| Formula | Symmetry | Method | Result |
|---|---|---|---|
| Y2Pd2Cu intermetallic | C2/m, no. 12 | r2SCAN | mean net atomic charge of Y from Bader analysis 1.67 e; mean net atomic charge of Pd from Bader analysis -1.36 e; mean net atomic charge of Cu from Bader analysis -0.62 e |
| Zr2OS3 | C2/m, no. 12 | r2SCAN | mean net atomic charge of Zr from Bader analysis 2.29 e; mean net atomic charge of O from Bader analysis -1.36 e; mean net atomic charge of S from Bader analysis -1.08 e |